DD-RSH-CAM run on rhombohedral tellurium (Te) (R-3, no. 148), copper interstitial finished: trap level E_t − E_v (+/-) = 0.47 eV, trap depth E_c − E_t (+/-) = 0.23 eV
r²SCAN run on L12 Pt3Ag (Pm-3m), (111) surface, ending in Pt3Ag over Pt3Ag finished: direction-averaged surface stress (tensile positive) = 3.8 N/m
r²SCAN run on Ca2TiO4 (Fddd), (010) surface, ending in 2 O over Ca, from the bulk band edges finished: electron affinity = 2.74 eV
HSE06 run on (101) orthorhombic Ba2 Hg1 S3 surface (Pnma, no. 62), top layer Ba, then S, S and S, from the bulk band edges finished: electron affinity = 1.60 eV
r2SCAN with HSE06 band edges run on trigonal zinc sulfide (ZnS) (P3m1, no. 156), native sulfur interstitial finished: photoluminescence linewidth at 300 K for recombination of a valence-band hole with the defect in charge state -2 = 0.55 eV
r2SCAN with HSE06 band edges run on monoclinic sodium silicide (NaSi) (C2/c, no. 15), silicon vacancy, at (0.06, 0.2, 0.69), Wyckoff 8f finished: zero-phonon line energy E_ZPL for capture of an electron by the defect with charge +1 = 1.05 eV, E_rel (e⁻ capture at q = +1) = 0.31 eV, average phonon energy for electron capture in charge state +1 = 32 meV, lower bound to the Huang-Rhys S factor for electron capture at a centre in charge state +1 = 9.6, classical barrier for electron capture by multiphonon emission at a center of charge +1 = 0.45 eV, photoluminescence peak energy for radiative recombination of a conduction-band electron with the defect in charge state +1 = 0.75 eV
r2SCAN+rVV10 with HSE06 band edges run on CuAu-I ordered InGaAs2 (P-4m2, no. 115), substitutional cerium on the indium site, in the growth environment that most promotes this defect finished: energy of formation for net charge +2 with the electron chemical potential at the VBM = 3.06 eV, energy of formation for net charge +1 with the electron chemical potential at the VBM = 2.39 eV, energy of formation for net charge 0 with the electron chemical potential at the VBM = 2.45 eV
r2SCAN with HSE06 band edges run on monoclinic calcium metavanadate (CaV2O6) (C2/m, no. 12), substitutional molybdenum on the vanadium site finished: no. of unpaired electrons for defect charge +1 = 0.00, no. of unpaired electrons for defect charge 0 = 1
r²SCAN run on (010) monoclinic KDy(SO4)2·H2O surface (P2_1/c, no. 14), top layer OH, then OH and O, from the bulk band edges (remark: 4f levels left out) finished: VBM depth below vacuum = 7.95 eV
r²SCAN run on (102) tetragonal Ba1 Co1 La2 S5 surface (I4/mcm, no. 140), top layer La, then S finished: calculated surface electronic gap = 1.20 eV
HSE06 run on (110) tetragonal F6 Mn2 Zn1 surface (P4_2/mnm, no. 136), top layer 3 F, then Zn2Mn4F6, from the bulk band edges finished: VBM depth below vacuum = 7.89 eV
r²SCAN run on (010) γ-tantalum oxynitride surface, top layer TaON, then TaON, from the bulk band edges finished: VBM depth below vacuum = 6.67 eV
r²SCAN run on rhombohedral tin triphosphide (SnP3) (R-3m, no. 166) finished: E_f = -0.03 eV atom⁻¹
r2SCAN with HSE06 band edges run on rhombohedral As1 Cd1 Ga1 S1 (R3m, no. 160), sulfur vacancy, in the growth environment that most promotes this defect finished: energy of formation for net charge +2 with the electron chemical potential at the VBM = 0.45 eV, energy of formation for net charge +1 with the electron chemical potential at the VBM = 1.15 eV, energy of formation for net charge 0 with the electron chemical potential at the VBM = 1.08 eV, energy of formation for net charge -1 with the electron chemical potential at the VBM = 2.77 eV, energy of formation for net charge -2 with the electron chemical potential at the VBM = 4.53 eV
r²SCAN run on (110) antiperovskite Mn3IrN surface, top layer half a layer of Mn, then MnIrN finished: sphere-integrated magnetisation of the outermost manganese atoms = 3.64 μ_B
HSE06 run on hexagonal lithium phosphide (P6_3/mmc, no. 194), substitutional zinc on the lithium site, Wyckoff site 2b, x = 0, y = 0, z = 0.25 finished: trap level E_t − E_v (+/0) = 1.27 eV, trap depth E_c − E_t (+/0) = 0.04 eV